Formula; System; Method; Remark; Result
Mo(C₆H₆)₂* → Mo(cyclo[CCHCHCHCHCH])(C₆H₆)* + H* on CO-precovered Mo(110) (9.1 CO/nm²); surface cell area 1.75 nm²; optB88-vdW//rev-vdW-DF2; "the same calculation in rev-vdW-DF2 missed its lab check on clean surfaces' barriers; the program warned about an electronic state; the barrier may be too low, as DFT didn't follow the whole path; DFT didn't follow the whole path"; energy barrier for the surface reaction from the adsorbed initial state 0.74 eV
the reaction Ti(C6H6)2* → Ti(C6H6)* + C6H6* on Si/Ti-terminated C54-TiSi2(131) (axes a < b < c); -; rev-vdW-DF2; "this method missed its lab check; the saddle is mainly another motion than the bond's breaking"; "energy barrier for the surface reaction from the adsorbed initial state 0.56 eV; transition-state energy relative to the gas-phase reactant -0.86 eV"
reaction Ni(EtCp)2* → Ni(cyclo[C(CHCH3)CHCHCHCH])(EtCp)* + H* on Ni/Si-terminated NiSi(111) precovered with 3.9 I per nm²; surface cell area 1.54 nm²; optB88-vdW//rev-vdW-DF2; "the same calculation in rev-vdW-DF2 missed its lab check on clean surfaces' barriers; the layer rearranges into a higher form than its reference, and a lower one may exist"; "energy barrier for the surface reaction from the adsorbed initial state 0.96 eV; ΔE_TS relative to the clean surface (gas-phase reference for both) 0.29 eV"
the reaction (CH3)2NNH2* → N(CH3)2* + NH2* on Ru(0001) precovered with 5.9 CH3 per nm²; 1.02 nm² cell; RPBE//rev-vdW-DF2; the reactant is unbound in this method, so this means little; energy barrier for the surface reaction from the adsorbed initial state 0.95 eV